optPBE-vdW run on Ti4HfC2N3 [C2/m], neutral Vac_N center (next to 1 Hf and 5 Ti), 30-atom supercell, referenced to the pure elements (remark: doubtful: it includes the strain energy of another functional's geometry) finished: formation energy = 3.1 eV
DFT-r2SCAN run on La5Ag2In [I4/mcm], neutral Ag-on-La antisite (14-fold site), 32-atom cell, from the pure elements finished: formation energy = 0.1 eV